DFT results

| Crystal | Space group | System | Method | Remark | Result |
|---|---|---|---|---|---|
| hexagonal Al2CoSn | P6_3/mmc, No. 194 | on the lattice of Mg2CoSn | r2SCAN | - | magnetic moment 0.30 μB/atom |
| monoclinic YMn3Zn9 | C2/m, No. 12 | - | r2SCAN | not the ground state | magnetic moment 0.85 μB/atom |
| trigonal Yb2CN2O2 | P-3m1, No. 164 | - | HSE06 | 4f levels left out | calculated smallest direct gap 5.330 eV |
| monoclinic TaNb2Se6H3 | Cc, No. 9 | - | r²SCAN+D3(BJ) | doubtful: two programs disagree under rVV10 | hole mass (harmonic mean over directions) 1.030 m_e |
| tetragonal Ba6MgAu | I4/mmm, No. 139 | - | PBEsol | - | lowest optical phonon at the zone centre (negative if imaginary) 27.93 cm⁻¹ |
| tetragonal Pb2IrO4 | I4/mmm, No. 139 | - | LAK | - | density of states within about 0.2 eV of the Fermi level 0.503 states/eV per atom |
| Ti2CuAl2 | I4mm | +2% biaxial strain in the (001) plane, other dimensions held | r2SCAN | - | density of states within about 0.2 eV of the Fermi level 0.624 states/eV per atom; energy relative to the unstrained cell 9.694 meV/atom; mean in-plane stress, positive in tension 5.221 GPa |
| orthorhombic PbPtO3 | Cmcm, No. 63 | - | HSE06 | - | calculated band gap 1.43 eV |
| ScAl6BN8 | P3m1 | - | optB88-vdW | - | calculated band gap 2.82 eV |
| TiV2CrC4 | R3m | +0.75% biaxial strain in the (0001) plane | r2SCAN | - | volume 9.1 Å³/atom |
| trigonal AlInCr2O8 | P-3m1, No. 164 | - | MS-PBEl | - | hole mass (harmonic mean over directions) 3.061 m_e |
| monoclinic HfNbSe2Te2 | C2/m, No. 12 | -1% biaxial strain in the (100) plane | r²SCAN+rVV10 | - | lattice constant a 14.68 Å; lattice constant b 3.652 Å; lattice constant c 6.391 Å; density 7.289 g/cm³; mean distance to the nearest neighbour 2.690 Å; shortest distance from Nb to its first shell of neighbours 2.627 Å |